Computed values

Within r²SCAN, ClO$_{3}$TeY$_{3}$ [R3m, #160] is found to have a r2SCAN-calculated ε$_{inf}$ of 4.85.

MoNbS$_{5}$Zr [Cmcm, #63] was studied in r2SCAN+rVV10, where its ΔE$_{f}$ equals -1.4 eV/atom.